Computed values

DFT-r2SCAN run on rhombohedral ScZrMnCo3 (space group R3m), (21-31) surface plane finished: surface energy = 2.18 J/m^2
r²SCAN+rVV10 run on LaAsP4 (space group P21/m), (100) surface (remark: may be polar) finished: surface energy = 1.21 J/m^2
DFT-r2SCAN run on CaTaO2N (space group Pnma), (001) surface finished: surface energy = 1.21 J/m^2
DFT-r2SCAN run on tetragonal Ba8AgTa7O16N8 (space group P4mm), (010) surface plane finished: surface energy = 0.99 J/m^2
DFT-r2SCAN run on orthorhombic Rh6CuIn5 (space group Cmmm), (132) surface plane finished: surface energy = 1.49 J/m^2
r²SCAN+rVV10 run on monoclinic NiOsSb6 (space group C2/m), (010) surface plane, nonmagnetic calculation finished: surface energy = 1.03 J/m^2
r²SCAN+rVV10 run on orthorhombic LaLuTe6 (space group Amm2), (001) surface plane finished: surface energy = 0.19 J/m^2
DFT-r2SCAN run on hexagonal DyPt4In4 (space group P6_3/mmc), (0001) surface plane finished: surface energy = 1.01 J/m^2
r²SCAN+rVV10 run on monoclinic ordered AgGaTe1.5S0.5 (space group C2), (101) surface plane finished: surface energy = 0.43 J/m^2
r²SCAN+rVV10 run on tetragonal ordered Mg0.5Hg0.25Cd0.25Se (space group P-4m2), (201) surface plane finished: surface energy = 0.55 J/m^2
r²SCAN+rVV10 run on double perovskite Ba2YBiO6 (space group Fm-3m), (110) surface plane finished: surface energy = 1.38 J/m^2
DFT-r2SCAN run on Ti4WIr3 (space group I4/mmm), (103) surface finished: surface energy = 2.66 J/m^2
r²SCAN+rVV10 run on cubic TiTaOs2 (space group Fm-3m), (111) surface plane finished: surface energy = 3.20 J/m^2
r²SCAN+rVV10 run on orthorhombic AgCdGaTe3 (space group C222_1), (510) surface plane (remark: perhaps lowered by a distortion) finished: surface energy = 0.42 J/m^2
DFT (LDA) run on tetragonal Rb2BaTa2O7 (space group I4/mmm), (001) surface plane finished: surface energy = 0.22 J/m^2
DFT-r2SCAN run on Er3CuAl3Sn2 (space group P-62m), (21-30) surface finished: surface energy = 1.11 J/m^2
r²SCAN+rVV10 run on hexagonal Pd2SbPo (space group P-6m2), (20-21) surface plane finished: surface energy = 0.79 J/m^2
DFT-r2SCAN run on monoclinic ordered BeSnAs1.5P0.5 (space group C2), (20-1) surface plane finished: surface energy = 0.84 J/m^2
DFT-r2SCAN run on rhombohedral Fe6Ga (space group R-3m), (11-20) surface plane finished: surface energy = 2.25 J/m^2
DFT-r2SCAN run on Hf2Te3 (space group R-3), (10-11) surface finished: surface energy = 0.58 J/m^2
DFT-r2SCAN run on barite (barium sulfate), (110) surface plane finished: surface energy = 0.50 J/m^2
DFT-r2SCAN run on tetragonal Ta4GaSi (space group P4/mcc), (102) surface plane finished: surface energy = 2.78 J/m^2
DFT-r2SCAN run on LaSi2 (space group P6/mmm), (11-20) surface finished: surface energy = 0.72 J/m^2
r²SCAN+rVV10 run on tetragonal ordered CuGa0.5Al0.5Se2 (space group I-4), (102) surface plane finished: surface energy = 0.65 J/m^2